First-principles data

We ran r2SCAN meta-GGA on La$_3$Ga$_2$Si$_3$ in #63 and found that its Ga 4p orbital occupancy per atom is 2.2, its normalized first moment of the occupied Ga 4p projected density of states about E$_F$ is -3.12 eV, its Si 3p orbital occupancy per atom is 2.8 and its normalized first moment of the occupied Si 3p projected density of states about E$_F$ is -2.99 eV.

We ran r2SCAN meta-GGA on CrMn$_6$Co$_5$ in #65 and found that its Cr 3d orbital occupancy per atom is 5.0, its normalized first moment of the occupied Cr 3d projected density of states about E$_F$ is -2.53 eV, its Mn 3d orbital occupancy per atom is 5.8, its normalized first moment of the occupied Mn 3d projected density of states about E$_F$ is -2.14 eV, its Co 3d orbital occupancy per atom is 7.9 and its normalized first moment of the occupied Co 3d projected density of states about E$_F$ is -1.76 eV.